## PdNi (R-3m), Co substituting for Ni, 25% Co
PBEsol results
a-axis lattice constant: 2.650 angstrom
unit-cell edge length c: 12.54 angstrom
average distance from the dopant site to its 12 nearest neighbors: 2.620 angstrom
relative change in mean atomic volume: 0.108 %

## ScVSi4 (110) (F222), thickness t = 8.4 Å
revPBE results
work function φ: 3.65 eV

## W2MoGeSi5 (010) (Cm), thickness t = 4.6 Å
PBEsol results
mean nearest-neighbour distance: 2.509 angstrom
film thickness measured between the outermost atomic centers: 3.777 angstrom
smallest interatomic separation: 2.479 angstrom

## CrB (001) (Cmcm), thickness t = 11.6 Å
PBEsol results
mean nearest-neighbour distance: 1.938 angstrom
film thickness measured between the outermost atomic centers: 10.13 angstrom
smallest interatomic separation: 1.741 angstrom

## Hf2ZrNb2S10 (P1), point defect Hf_Nb⁰ (site 1 of 2), pure-element reservoirs, 30-atom supercell
r2SCAN results
remark: doubtful: it includes the strain energy of another functional's geometry
formation energy E_f: -1.72 eV

## tetragonal ZrO2 (101), thickness t = 8.8 Å
r2SCAN results
calculated VBM–CBM gap: 4.20 eV
expt.: bulk ZrO2 (tetragonal, P42/nmc): band gap 5.8 eV

## Ta3NbC4 (Pm-3m)
PBE results
remark: doubtful: the k-mesh, or the interpolation on it, may be too coarse
electronic density of states near the Fermi level (within about 0.4 eV): 0.332 states/eV per atom

## AlGa2B3N3P3 (P-62m)
PBE+D3(BJ) results
remark: doubtful: the gap is so narrow that the bands may be inverted
directionally averaged hole effective mass (harmonic mean): 0.221 m_0

## Ta3NbO10 (Amm2)
HSE06@PBE results
calculated widest gap in the density of states around EF: 4.598 eV
calculated occupied-unoccupied gap: 4.598 eV

## Pb4Te3Se (Pmmm)
PBEsol results
bulk modulus: 47 GPa

## Ti7CN6 (R-3m)
r2SCAN results
a-axis lattice constant: 3.002 angstrom
unit-cell edge length c: 51.48 angstrom

## Ga3AlAs3Sb (Pm), point defect Sb_Ga⁰ (next to 4 As), 32 atoms per supercell
PBEsol results
mean radial displacement of the defect's first coordination shell (positive outward): 0.240 angstrom
maximum change in position of a host atom: 0.364 angstrom

## Ni2GeSi (Pmc21)
PBEsol results
E_f: -0.46 eV per atom

## NbP (I41md), point defect Hf_Nb, 1 in every 18 substituted
PBE results
remark: doubtful: it includes the strain energy of another functional's geometry
energy of substitution: -0.34 eV

## TiNiSi4 (11-20) (R-3m), thickness t = 3.7 Å
PBE results
mean nearest-neighbour distance: 2.323 angstrom
film thickness measured between the outermost atomic centers: 2.147 angstrom
smallest interatomic separation: 2.258 angstrom

## MnZn (Pm-3m), point defect Zn_Mn⁰, 32 atoms per supercell
PBEsol results
mean radial displacement of the defect's first coordination shell (positive outward): 0.017 angstrom
maximum change in position of a host atom: 0.017 angstrom